First-principles data

ThScAl [I4/mmm, no. 139] / r²SCAN / net magnetization 0.00 μ_B/atom